Calculated properties

- HfTi2Zn2Al2 (space group Cm), Cm-type order, 70% pairs of dissimilar atoms: r2SCAN energy of formation -0.35 eV/atom
- Ga7As3Sb4 (space group R3): PET-MAD-S 1.6 (machine-learned potential) energy of formation -0.31 eV/atom